First-principles data

BaNiSnGe2 [I4mm] | PBEsol | lowest optical phonon frequency at Γ (imaginary shown as negative): 88.91 cm⁻¹ | phonon-limited in-plane resistivity ρ<sub>ab</sub> at room temperature: 14.78 μΩ·cm | phonon contribution to the c-axis resistivity at room temperature: 25.89 μΩ·cm | e-ph coupling constant: 0.336 | electronic mean free path ℓ at room temperature: 9.680 nm
Ga<sub>2</sub>LaNi<sub>2</sub> [I4/mmm] | HSE06 | calculated band gap E<sub>g</sub>: 0.0 eV